Calculated properties

crystal	system	method	remark	result
the gas-phase reaction Ti(OMe)4(thf) → Ti(OMe)4 + THF	thf: tetrahydrofuran	ωB97M-V//PBE0-D3(BJ)	not checked against measurements	bond dissociation enthalpy (BDE) at 298 K 45.0 kJ/mol; Δ_rG (298 K, 1 bar) -11 kJ/mol; Δ_rG (500 K, 1 bar) -48 kJ/mol; Δ_rG (700 K, 1 bar) -83 kJ/mol
polar Pca2₁ phase of HfO2 with 6.25 cat.% Ce	biaxially strained (-1%) (001) film, single Hf30Ce2O64 SQS, coherent polarization reversal through the tetragonal structure	r2SCAN	not checked against measurements	ΔE_sw (switching barrier) 74.3 meV per formula unit; energy difference between the reversed and initial states at fixed dopant positions 3.2 meV per formula unit; P_s along c (ΔP/2) 52.8 μC cm⁻²